Simulation summary

## TaZn2Al5 [C2/m]
DFT (r2SCAN) results
remark: elastically unstable
C46: -6.6 GPa

## MnRh2IrO8 [Cmmm]
r2SCAN+U results
C44: 110 GPa
C55: 138 GPa
C66: 27.4 GPa

## SrSn(AsO4)2 [C2/m]
DFT (r2SCAN) results
C44: 53.2 GPa
C55: 40.4 GPa
C66: 32.0 GPa
C15: -19.1 GPa
C25: -16.6 GPa
C35: -14.9 GPa

## Rh2HfAl [I4/mmm]
DFT (r2SCAN) results
C11: 284 GPa
C12: 163 GPa
C13: 170 GPa
C33: 276 GPa
C44: 100 GPa
C66: 138 GPa